Calculated properties

Q: What does r²SCAN give for VMn2Tl [Fm-3m] (on the lattice of VMn2Al) (remark: doubtful)?
A: The C12 is 171.9 GPa, the C44 is 97.53 GPa, the max. atomic spin moment ms is 3.320 Bohr magnetons, the polycrystalline Poisson's ratio ν (Hill average) is 0.378, the vL (polycrystal) is 4.753 km/s and the transverse sound velocity vt of the polycrystalline aggregate is 2.103 km/s.